Simulation summary

CsAuSe3 (C2/c, monoclinic), (1 0 0) face, d_slab = 9.1 Å; HISS (remark: doubtful: it includes the strain energy of another functional's geometry); surface energy: 0.13 J/m2
FeCo3Ni3 (R3m), (11-20) surface, 4.9 Å film; MACE-MPA-0 (machine-learned potential); surface energy: 2.45 J/m2